{"formula": "Ti2Ru", "sg": "Cmcm", "case": "neutral Ru vacancy, 36-atom cell", "xc": "HSE", "density of states within about 0.4 eV of the Fermi level [states/eV per atom]": 0.576}
{"formula": "AuCuSn2 intermetallic", "sg": "No. 164", "case": "neutral Sn vacancy (next to 6 Au), calculated in a cell of 36 atoms", "xc": "HSE03", "density of states within about 0.4 eV of the Fermi level [states/eV per atom]": 0.328}
{"formula": "iron cobalt boride Fe5Co3B8", "sg": "No. 25", "case": "Mn substituting for Fe (site 2 of 5), 20% Mn doping", "xc": "GGA-PBEsol", "density of states within about 0.4 eV of the Fermi level [states/eV per atom]": 0.660, "spin polarisation near the Fermi level [%]": -22.74, "net spin moment of the cell [μB]": 5.279, "largest spin moment on one atom [μB]": 1.588}
{"formula": "TaW7 intermetallic", "sg": "No. 200", "xc": "BEEF-vdW", "density of states within about 0.4 eV of the Fermi level [states/eV per atom]": 0.571}
{"formula": "titanium oxide Ti4O5", "sg": "No. 87", "case": "H substituting for O (4-fold site), site fraction 1/20", "xc": "r²SCAN", "density of states within about 0.4 eV of the Fermi level [states/eV per atom]": 0.485}
{"formula": "Mg3NbFe8 intermetallic", "sg": "No. 8", "case": "Pt substituting for Fe (site 3 of 4), site fraction 1/24", "xc": "HSEsol", "density of states within about 0.4 eV of the Fermi level [states/eV per atom]": 0.455, "spin polarisation near the Fermi level [%]": -27.08, "net spin moment of the cell [μB]": 56.46, "largest spin moment on one atom [μB]": 3.037}
{"formula": "MgCdSTe", "sg": "P4/mmm", "xc": "HSE", "density of states within about 0.4 eV of the Fermi level [states/eV per atom]": 0.077}
{"formula": "Y4O", "sg": "Pm-3m", "case": "Cl substituting for O, 1 in 8", "xc": "vdW-DF", "density of states within about 0.4 eV of the Fermi level [states/eV per atom]": 1.189}
{"formula": "BaCa3Pd intermetallic", "sg": "No. 221", "xc": "AM05", "density of states within about 0.4 eV of the Fermi level [states/eV per atom]": 0.900}
{"formula": "iridium cobalt silicide Ir3CoSi2", "sg": "No. 26", "xc": "HSEsol", "density of states within about 0.4 eV of the Fermi level [states/eV per atom]": 0.310, "spin polarisation near the Fermi level [%]": 3.36, "largest spin moment on one atom [μB]": 1.960}
{"formula": "Mo2Al intermetallic", "sg": "No. 164", "case": "neutral Al vacancy, calculated in a cell of 27 atoms", "xc": "DFT-LDA", "density of states within about 0.4 eV of the Fermi level [states/eV per atom]": 0.540}
{"formula": "calcium rhodium oxide CaRh3O4", "sg": "No. 223", "case": "N substituting for O, site fraction 1/16", "xc": "r²SCAN", "density of states within about 0.4 eV of the Fermi level [states/eV per atom]": 0.734}
{"formula": "ScRu2RhGa4 intermetallic", "sg": "No. 166", "xc": "r2SCAN+D3(BJ)-ATM", "density of states within about 0.4 eV of the Fermi level [states/eV per atom]": 0.310}
{"formula": "Au4AgCu2Sn5 intermetallic", "sg": "No. 156", "case": "neutral Au vacancy (site 4 of 4), calculated in a cell of 36 atoms", "xc": "r2SCAN+SOC", "density of states within about 0.4 eV of the Fermi level [states/eV per atom]": 0.374}
{"formula": "hafnium manganese germanide Hf2Mn3Ge", "sg": "No. 166", "xc": "r²SCAN", "density of states within about 0.4 eV of the Fermi level [states/eV per atom]": 0.832, "spin polarisation near the Fermi level [%]": -39.10, "largest spin moment on one atom [μB]": 3.138}
{"formula": "NaLiTiCrSe4", "sg": "No. 10", "xc": "WC", "density of states within about 0.4 eV of the Fermi level [states/eV per atom]": 0.393, "spin polarisation near the Fermi level [%]": 88.21, "largest spin moment on one atom [μB]": 3.311}
{"formula": "yttrium arsenide Y5As3", "sg": "No. 193", "case": "Hf substituting for Y (15-fold site), site fraction 1/20", "xc": "r2SCAN+D3(BJ)+SOC", "density of states within about 0.4 eV of the Fermi level [states/eV per atom]": 0.639}
{"formula": "Cs5Hg19", "sg": "I4/m", "case": "Au substituting for Hg (4-fold site), 1 in 19", "xc": "MS0", "density of states within about 0.4 eV of the Fermi level [states/eV per atom]": 0.354}
{"formula": "TaMoW2B2", "sg": "Cmmm", "xc": "HSE12s+SOC", "density of states within about 0.4 eV of the Fermi level [states/eV per atom]": 0.321}
{"formula": "titanium palladium nitride Ti2PdN", "sg": "No. 166", "case": "neutral Ti on the Pd site, calculated in a cell of 28 atoms", "xc": "r²SCAN", "remark": "doubtful: the average over energy may be far from the value at the Fermi level itself, and can even change the other way", "density of states within about 0.4 eV of the Fermi level [states/eV per atom]": 0.649}
{"formula": "Hf3Ti4CN6", "sg": "R3m", "case": "Sn substituting for Ti (site 3 of 4), 25% Sn", "xc": "GGA-PBEsol", "density of states within about 0.4 eV of the Fermi level [states/eV per atom]": 0.288}
{"formula": "platinum boride Pt3B2", "sg": "No. 167", "case": "C substituting for B, site fraction 1/16", "xc": "r²SCAN", "density of states within about 0.4 eV of the Fermi level [states/eV per atom]": 0.166}
{"formula": "ZrNbTa2Si2", "sg": "P4mm", "xc": "GGA-PBEsol", "density of states within about 0.4 eV of the Fermi level [states/eV per atom]": 0.463}
{"formula": "SrAg2Al3 intermetallic", "sg": "No. 191", "case": "Cu substituting for Ag, site fraction 1/12", "xc": "DFT-LDA", "density of states within about 0.4 eV of the Fermi level [states/eV per atom]": 0.292}